Calculated properties

Calculations on ScPt2Zn2 (P4/mmm) with r2SCAN yield a lowest q = 0 optical phonon frequency ν_opt (minus sign if imaginary) of 66.52 cm-1. With r2SCAN, we obtain for Sn4Ca2Eu (Immm, #71) a lowest q = 0 optical phonon frequency ν_opt (minus sign if imaginary) of 30.98 cm-1. Calculations on Cd4Au (I4/m, #87) with LDA yield a lowest q = 0 optical phonon frequency ν_opt (minus sign if imaginary) of 81.86 cm-1. Calculations on FeNi2Nb (P4/mmm, #123) with PBEsol yield a lowest q = 0 optical phonon frequency ν_opt (minus sign if imaginary) of 160.2 cm-1. Calculations on Sc2YLaO6 (P4/mmm, #123) with MACE-MPA-0 (machine-learned potential) yield a lowest q = 0 optical phonon frequency ν_opt (minus sign if imaginary) of -198.3 cm-1. With MACE-MPA-0 (machine-learned potential), we obtain for Pb2Bi2S7 (Imma) a lowest q = 0 optical phonon frequency ν_opt (minus sign if imaginary) of -109.1 cm-1. Calculations on Ni7PdPt4 (P-1, #2) with PET-OMat-S (machine-learned potential) yield a lowest q = 0 optical phonon frequency ν_opt (minus sign if imaginary) of 84.79 cm-1. Calculations on Cd4La3 (Immm, #71) with MACE-MPA-0 (machine-learned potential) yield a lowest q = 0 optical phonon frequency ν_opt (minus sign if imaginary) of 30.33 cm-1. With PBEsol, we obtain for Ta3TiC2Pb2 (P3m1, #156) a lowest q = 0 optical phonon frequency ν_opt (minus sign if imaginary) of 49.76 cm-1. Calculations on RhFeTiGe (F-43m, #216) with MACE-MPA-0 (machine-learned potential) yield a lowest q = 0 optical phonon frequency ν_opt (minus sign if imaginary) of 171.8 cm-1. Calculations on BaTeCl (C2/m) with SevenNet-l3i5 (machine-learned potential) (remark: doubtful: it relaxed to a cell whose proportions differ from the given one's by over 8%) yield a lowest q = 0 optical phonon frequency ν_opt (minus sign if imaginary) of 36.26 cm-1. Calculations on GeH3Cl (Cmc21) (at 4 GPa) with r2SCAN+D3(BJ) yield a lowest q = 0 optical phonon frequency ν_opt (minus sign if imaginary) of 62.49 cm-1. With MACE-MPA-0 (machine-learned potential), we obtain for Cu3Ni3Ir (I4mm, #107) a lowest q = 0 optical phonon frequency ν_opt (minus sign if imaginary) of 64.62 cm-1. With PET-MAD-S 1.6 (machine-learned potential), we obtain for Bi3Al3Pd (I4mm, #107) a lowest q = 0 optical phonon frequency ν_opt (minus sign if imaginary) of -28.51 cm-1. With PBEsol, we obtain for ScInN2 (Pmc2_1, #26) a lowest q = 0 optical phonon frequency ν_opt (minus sign if imaginary) of 82.29 cm-1, a one-third of the trace of the high-frequency dielectric tensor of 6.687 and an isotropically averaged refractive index n(λ → ∞) of 2.586. Calculations on TaSi7C3Ge5 (R3m, #160) with PET-MAD-S 1.6 (machine-learned potential) yield a lowest q = 0 optical phonon frequency ν_opt (minus sign if imaginary) of 39.10 cm-1. With MACE-MPA-0 (machine-learned potential), we obtain for Ga2Co4VMg (P4/mmm, #123) a lowest q = 0 optical phonon frequency ν_opt (minus sign if imaginary) of 129.1 cm-1. Calculations on CuW6Ta (P4/mmm, #123) with EAM (force field) yield a lowest q = 0 optical phonon frequency ν_opt (minus sign if imaginary) of 113.9 cm-1. Calculations on barium fluorosilicate (BaSiF6) (Fm-3m, #225) with PET-MAD-S 1.6 (machine-learned potential) yield a lowest q = 0 optical phonon frequency ν_opt (minus sign if imaginary) of -48.51 cm-1. With PET-OMat-S (machine-learned potential), we obtain for Sc4CAs2 (I4/mmm, #139) a lowest q = 0 optical phonon frequency ν_opt (minus sign if imaginary) of 110.2 cm-1. With PBEsol, we obtain for GaNaSb (C2/m, #12) a lowest q = 0 optical phonon frequency ν_opt (minus sign if imaginary) of 53.52 cm-1. Calculations on L12 Pd3Ti (Pm-3m, #221) (+2.4% isotropic strain within the (111) plane) with r2SCAN yield a lowest q = 0 optical phonon frequency ν_opt (minus sign if imaginary) of 108.2 cm-1. Calculations on Cd3GeTe4 (Pm-3m, #221) with PET-OMat-S (machine-learned potential) yield a lowest q = 0 optical phonon frequency ν_opt (minus sign if imaginary) of -96.68 cm-1. Calculations on PbPd7Sb2 (Fmmm, #69) with PET-OMat-S (machine-learned potential) yield a lowest q = 0 optical phonon frequency ν_opt (minus sign if imaginary) of 54.87 cm-1. Calculations on CoAg (P4/nmm) with r2SCAN (remark: doubtful: it relaxed to a cell whose proportions differ from the given one's by over 8%) yield a lowest q = 0 optical phonon frequency ν_opt (minus sign if imaginary) of 96.69 cm-1. With vdW-DF, we obtain for AlRuNbMg (F-43m, #216) a lowest q = 0 optical phonon frequency ν_opt (minus sign if imaginary) of 172.4 cm-1. Calculations on Sc2RuFeO6 (P4/mmm) with MACE-MPA-0 (machine-learned potential) yield a lowest q = 0 optical phonon frequency ν_opt (minus sign if imaginary) of -366.7 cm-1. With rVV10, we obtain for C4H5BrClN3 (P-1) a lowest q = 0 optical phonon frequency ν_opt (minus sign if imaginary) of 47.98 cm-1. With BEEF-vdW, we obtain for CdAg2STe (P3m1, #156) a lowest q = 0 optical phonon frequency ν_opt (minus sign if imaginary) of 32.54 cm-1. With HSE06, we obtain for MgZrPd (P-62m) a lowest q = 0 optical phonon frequency ν_opt (minus sign if imaginary) of 86.83 cm-1. Calculations on Sn5MgS6 (C2/m, #12) with MACE-MPA-0 (machine-learned potential) yield a lowest q = 0 optical phonon frequency ν_opt (minus sign if imaginary) of -46.69 cm-1. Calculations on GaSc3 (I4/mmm, #139) with SevenNet-0 (machine-learned potential) (remark: doubtful: it relaxed to a cell whose proportions differ from the given one's by over 8%) yield a lowest q = 0 optical phonon frequency ν_opt (minus sign if imaginary) of 71.06 cm-1.